Calculated properties

rhombohedral Fe₃NiSi₄ [R3] was studied in PBEsol+SOC, where its net magnetization equals 0.25 μ_B/atom.